Calculated properties

the CuRh3(11-20) surface (space group P-6m2) (8.0 Å film) was studied in HSE06, where its E_vac − E_F equals 4.45 eV.
Within r2SCAN, Ba3Sr4 (space group I4/mmm) is found to have a unit-cell edge length a of 4.993 Å and a unit-cell edge length c of 33.59 Å.
Within HSE06+D3, Cl4FHLa2 (space group C2/m) is found to have a mean H–neighbor distance (3 nearest neighbors) of 2.349 Å and a mean F–neighbor distance (3 nearest neighbors) of 2.388 Å.
Ag6Cu (space group R-3m) was studied in HSE06, where its calculated band gap E_g equals 0.00 eV.
Ga substituting for Ge (site 1 of 2) in Y8AuGe5 (space group I-4) (1 in 10) was studied in r2SCAN+SOC, where its electronic DOS in a window of about ±0.4 eV centered on the Fermi energy equals 0.519 states/eV per atom.
Hf substituting for Zr (7-fold site) in Zr5Te4 (space group I4/m) (1 in 15) was studied in r2SCAN, where its electronic DOS in a window of about ±0.4 eV centered on the Fermi energy equals 0.626 states/eV per atom.
A Ti substitutional on Ca (TiCa) in Ca2In3Rh (space group R-3m) (1 in 8) was studied in r2SCAN+D3(BJ), where its substitution energy equals 1.66 eV.
Within HSE06, Ir substituting for Si in Y5Si3 (space group P63/mcm) (1 in 12) is found to have an electronic DOS in a window of about ±0.4 eV centered on the Fermi energy of 0.455 states/eV per atom.
Within r2SCAN, the Cl4HNa5(11-20) surface (space group R-3m) (5.8 Å film) is found to have a γ_surf of 0.40 J/m^2.
Within HSE06, neutral N in an interstitial position (N_i) in Fe2GaSi (space group P4/mmm) (32-atom cell) is found to have a maximum atom-resolved spin moment of 0.009 μB.
Within PBEsol, a thin film exposing the (100) face of Ag5InSr (about 7 Å thick, with Li for the outermost Ag) is found to have a nearest-neighbor distance averaged over all atoms of 2.785 Å, a distance between the outermost atomic planes of 6.560 Å and a distance from a substituent to the closest unsubstituted atom of the slab of 2.721 Å.
Within r2SCAN, Ni12ReW2 (space group I4/m) is found to have a ΔE_f of -0.05 eV per atom.
Within HSE06, a neutral In-on-Pd antisite in Sc4RhPd2In (space group R-3m) (32-atom cell) is found to have an electronic DOS in a window of about ±0.4 eV centered on the Fermi energy of 0.456 states/eV per atom.
Within r2SCAN+SOC, Nb6CN5 (space group P-6m2) is found to have an electronic DOS in a window of about ±0.4 eV centered on the Fermi energy of 0.284 states/eV per atom.
Neutral N in an interstitial position (N_i) in Fe8MnPdPt2 (space group Pm) (24-atom cell, from the pure elements) was studied in PBEsol (remark: not the ground state), where its ΔE_f equals -1.54 eV.
Within optB86b-vdW, the (001) surface of Mg2Si (space group Pnma) (8.0 Å film) is found to have an E_vac − E_F of 3.66 eV.